DFT results

monoclinic (P21/c) Hf0.5Zr0.5O2 with Ce on 6.25% of the cation sites, clamped to the polar phase's (111) plane at 0% biaxial strain, in its own lowest orientation, one quasi-random Hf15Zr15Ce2O64 cell | r²SCAN+rVV10 (remark: not checked against measurements; the monoclinic phase is strongly distorted) | shortest pseudocubic lattice parameter: 5.090 Å | intermediate axis length of the pseudocubic unit cell: 5.197 Å | length of the longest pseudocubic cell edge: 5.404 Å
gallium arsenide [F-43m], Se substituting for As at the (110) antiphase boundary, with an in-plane translation away from the ideal structure, q = +1 | r²SCAN (VASP) | net atomic charge of Se from Bader analysis, site nearest the fault plane: -0.6 e | d_min(Se–As) at the site closest to the fault plane: 2.491 Å | off-site shift Δr(Se) at the site closest to the fault: 0.03 Å | selenium Bader net charge away from the fault (bulk-like site): -0.7 e | d_min(Se–Ga) far from the fault: 2.566 Å | off-center displacement of Se far from the fault: 0.00 Å
WSi2 [I4/mmm], cleavage on the (100) plane, C11b structure, cut between atomic planes 1.61 Å apart, with W and Si outermost on both sides | r²SCAN | bonds cut per unit area of the cleavage plane: 47.9 per nm² | longitudinal elastic constant normal to the plane: 457 GPa
Ca-substituted Pbca HfO2 (antipolar orthorhombic), Ca/(all cations) = 3.12%, compensating O vacancy site fraction = 1.56%, epitaxially strained to the (111) plane of the polar phase at +1% biaxial strain, in its own lowest-energy orientation, single Hf31CaO63 SQS | r²SCAN+rVV10 | mean Bader charge on Ca atoms: 1.58 e | mean Bader charge on Hf atoms: 2.73 e | mean Bader charge on O atoms: -1.37 e
single water molecule incorporated molecularly or as two hydroxyl groups in amorphous indium gallium zinc oxide (In:Ga:Zn = 4:1:1), at a site beside a void where it rests at charge 0 as two hydroxyls, with O bonded to In at 2.06 Å, In at 2.18 Å, and O bonded to Zn at 1.98 Å, In at 2.10 Å, Fermi level at the conduction band minimum, against water vapour | HISS (remark: a learned potential made the glass; not checked against measurements, and a related check on crystals missed; without dispersion; one site in one model; includes a lasting rearrangement of the glass) | ΔEf (charge 0): -2.32 eV
monoclinic (P21/c) ZrO2 with Sr on 6.25% of the cation sites and compensating vacancies on 3.12% of the O sites, stress-free, one quasi-random Zr30Sr2O62 cell | r²SCAN+rVV10 | mean BEC of Sr: 2.66 e | mean BEC of Zr: 5.24 e | mean BEC of O: -2.62 e
zinc-blende-type AlN alloyed with Lu at a cation fraction of 4.17%, no applied stress, one SQS realization with cell contents Al46Lu2N48 | r²SCAN (remark: not checked against measurements) | energy relative to the wurtzite phase: 54.5 meV per formula unit
amorphous Si40O40N18C10H14 cell representing SiOCN with 11 at.% H, reaction Si-O + H2O → Si-OH + H-O of one molecule with one Si-O bond, for one 1.65 Å Si–O bond selected for low transition-state energy, attacked Si coordinated by 2 O and 2 N, leaving O by 2 Si, Si–O–Si angle 134° | r²SCAN on r²SCAN+rVV10 geometries (remark: not checked against measurements; the glass is a bond-switching model) | energy of the molecular precursor state relative to the gas-phase molecule plus the empty glass: -0.46 eV
gas-phase reaction Ta(CH3O)5 → Ta(CH3O)3(HCHO) + CH3OH | ωB97M-V//PBE0-D3(BJ) (remark: this method missed its lab check on main-group barriers) | ΔH‡(298 K), single step: 190.7 kJ/mol
Cu solute atom at the [1-10]-axis Σ11 symmetric tilt CSL boundary on the (113) plane of fcc Al, A = 0.93 nm² per solute | r²SCAN (remark: not checked against measurements) | free surface segregation energy E_seg (bulk Al substitutional reference, most stable site on either fracture surface, exothermic negative): -0.02 eV
amorphous Ta2O5 film surface with an areal OH density of 4.7/nm², reaction O-H* + Hf(NEtMe)4 → O-Hf(NEtMe)3* + HNEtMe (Hf(NEtMe)4 = tetrakis(ethylmethylamido)hafnium), 1.27 nm² supercell | r²SCAN+rVV10 (remark: not checked against measurements; one patch of a glass that a learned potential made; the slab has a lower form) | adsorbed-product state energy with respect to the isolated reactants: -2.91 eV | reaction energy to the fully separated products, referenced to the separated reactants: -1.89 eV | ΔE_des (gaseous product): 1.02 eV
gaseous MoHCl4⁺, triplet, rearranged, cation of: tetrachlorohydridomolybdenum | ωB97X-D3(BJ) | ZPVE: 0.362 eV | smallest harmonic wavenumber: 50 1/cm | ω_max (harmonic): 2873 1/cm
monolayer of GeS isostructural with SnS, polar input structure, geometry optimized | r²SCAN+rVV10 (remark: not checked against measurements) | d_min(Ge–S) for Ge with CN = 5: 2.41 Å | longest Ge-S distance for 5-coordinate Ge: 3.48 Å
Al0.75Sc0.25N (wurtzite), Ca content 8.33% and Zr content 8.33% of cation sites, no applied stress, one SQS realization with cell contents Al28Sc12Zr4Ca4N48 | r²SCAN (remark: not checked against measurements) | a: 3.339 Å | unit-cell dimension along the c axis: 5.045 Å
Cu(110) slab, initially bare, with Cl surface coverage of 16.7 atoms per square nanometre, removal of one surface atom as CuCl(g), 0.72 nm² surface cell | rev-vdW-DF2//r²SCAN+rVV10 (remark: not checked against measurements; a rebuilt layer, which a real surface needn't reach; an upper bound) | lowest removal energy found among the sites, with any ligands supplied by the surface: 2.64 eV
solid In(C7H13N2)(Me)2 (C7H13N2 has SMILES CN=C(C)C=C(C)[N-]C), molecular crystal, space group P21212, hypothetical packing copied from the Al analogue | PBE0-D4//rev-vdW-DF2 (remark: the same calculation in rev-vdW-DF2 missed its lab check on differences between like compounds; the real compound may be bridged, and far less volatile) | energy of sublimation in the static-lattice approximation: 92.2 kJ/mol | ΔH_sub(298 K): 85.6 kJ/mol | D4 dispersion contribution to the static sublimation energy: 93.2 kJ/mol
isolated W adatom on W(110) with 0.25 ML of Al substituted into the surface layer | GGA-PBEsol (remark: the same calculation in r2SCAN+rVV10 missed its lab check on metal adatoms; the added element's arrangement is assumed) | E_ads (vs. isolated atom, negative = bound): -7.386 eV
[Bi(C2H3O2)(H2O)6]²⁺(aq), dodecahedral, singlet, ligand bound by 2 carboxyl O; ligand, in any protonation state: acetate | ωB97M-V/SMD//B3LYP-D4 with 12 explicit outer waters (remark: a structure keeps a stray imaginary mode) | Σq_IAO(outer H2O): 0.54 e
6-atom Au nanocluster on the hydroxylated α-Al2O3(0001) surface carrying 15.3 bridging OH per nm², most stable cluster geometry obtained, surface reaction not included | r²SCAN+rVV10 (remark: this method missed its lab check; a larger cell may hold a lower, longer shape; the flat form isn't level) | cluster binding energy per atom vs. separated adatoms on the surface (positive = bound): 1.42 eV | energy cost of splitting off one atom as an isolated adatom: 2.24 eV | energy per atom relative to the bulk metal: 1.37 eV | E_bind per atom, free-atom reference (positive = stable): 2.45 eV | E_frag (4 + 2 atoms, fragments adsorbed): 1.18 eV | E_frag (3 + 3 atoms, fragments adsorbed): 2.66 eV
aqueous reaction Si(NH2)3-NHSi(OH)3 + HF + H3O⁺ (Si–N cleavage, silicon nitride cluster model), 1 M pre-complexed etchant, +3 explicit H2O, associative route | PBE0-D3(BJ)/SMD//B3LYP-D4 (remark: this method missed its lab check; in ωB97M-V/SMD it lies below a neighboring minimum, so is no barrier from that side) | ΔG‡ for H transfer via TS3 measured from the separated reactants at 25 °C: -78.8 kJ/mol | G(TS4) − G(separated reactants) for H transfer at 25 °C: -95.9 kJ/mol | Gibbs energy of the seventh transition state relative to the separated reactants (H transfer, 25 °C): -134.9 kJ/mol
prereaction complex for gas-phase formation of Nb(NH2NH)F4 and HF from NbF5 and N2H4 by protonolysis, S = 0 | ωB97M-V//ωB97X-D3(BJ) (remark: not checked against measurements) | H − H(separated reactants) at 298 K: -124.2 kJ/mol
clean TiN(100) surface, ordered monolayer of the alkyne C6H10 (R-C≡CH → RCC* + ½ H2, R = butyl) | rev-vdW-DF2 (remark: not checked against measurements; a small difference, which magnifies errors) | ΔE_rxn per additional molecule for a coverage change from 3.20 to 3.74 nm⁻² (exothermic if negative): -0.5 eV | ΔE_rxn per additional molecule for a coverage change from 3.74 to 4.48 nm⁻² (exothermic if negative): -0.1 eV
a free-standing (100) film of 2 cation layers cut from cubic (Fm-3m) ZrO2, bare, held to its symmetry | PBEsol on r²SCAN+rVV10 geometries (remark: not checked against measurements; keeps its phase only while its symmetry is held) | γ_surf (mean of both faces): 2.75 J m⁻² | energy difference E − Em (m: bulk monoclinic P21/c phase): 2356.7 meV per cation | magnitude of the vacuum-level step across the film: 0.00 eV
the reaction MoCp(CO)2(NO)* + H* → Mo(CO)2(NO)* + CpH* on Mo(110) precovered with 11.4 H per nm², 1.75 nm² cell | RPBE//rev-vdW-DF2 (remark: only an estimate, as no saddle converged; the clean surface's cell may differ in width; the clean surface's value is doubtful) | transition-state destabilization relative to the clean surface, both energies referenced to the gas (positive = less stable): 1.66 eV